Calculated properties

crystal & symmetry & method & plasma frequency along a [eV] & plasma frequency along b [eV] & plasma frequency along c [eV] & highest plasma frequency of any direction [eV] \\
\hline
Zr2RhCu & P21/m & r2SCAN+rVV10 & 3.13 & 2.83 & 2.99 & 3.14 \\